## Ag5 Sc6 Sn1, slab model of the (001) surface, parent-cubic {110} orientation, thickness of about 7 Å, with replacement of the outermost silver by magnesium
DFT-HSE06 results
electronic density of states near the Fermi level (within about 0.2 eV): 0.921 states/eV per atom

## monoclinic Ag4 Si1 (Cc)
DFT-r2SCAN results
remark: doubtful
electronic density of states near the Fermi level (within about 0.4 eV): 0.128 states/eV per atom